Simulation summary

Task: estimate the r2SCAN+rVV10 result for Sn₂Ge₂Se₂STe (Pm).
Answer: energy of formation -0.3 eV per atom

Task: estimate the DFT (PBEsol) result for Ta2Ru3IrAl2 (P4mm).
Answer: energy of formation -0.6 eV per atom

Q: What does DFT (r2SCAN) give for Hf₂Rh₆C (Fm3̄m)?
A: The energy of formation is -0.8 eV per atom.

Q: What does MS2 give for ScLa₂ (C2/c) (remark: doubtful: it includes the strain energy of another functional's geometry)?
A: The energy of formation is 0.1 eV per atom.

Q: What does PET-OMAD-S (machine-learned potential) give for KRbTeSe (P3m1)?
A: The energy of formation is -0.8 eV per atom.

Q: What does DFT (PBEsol) give for SrZn₃ (R3̄m)?
A: The energy of formation is -0.2 eV per atom.

Q: What does r2SCAN+rVV10 give for Zn2SnSiSb2P2 (P1) (remark: doubtful: it includes the strain energy of another functional's geometry)?
A: The energy of formation is -0.1 eV per atom.

Task: estimate the DFT (r2SCAN) result for SnSi₅ (P2/m).
Answer: energy of formation 0.1 eV per atom